Computed values

| Formula | Space group | Functional | Remark | Formation enthalpy [eV/atom] |
|---|---|---|---|---|
| Lu4YLaN6 | C2, monoclinic | r²SCAN | - | -1.9 |
| CuPtLa2Mg4 | Amm2, orthorhombic | PET-OMAD-S (machine-learned potential) | - | -0.4 |
| Co2Cu2Lu2AsP3 | C2, monoclinic | GGA-PBEsol | - | -0.8 |
| Zn6Pt3Sr2 | P-62m, hexagonal | r2SCAN+SOC | doubtful: it includes the strain energy of another functional's geometry | -0.5 |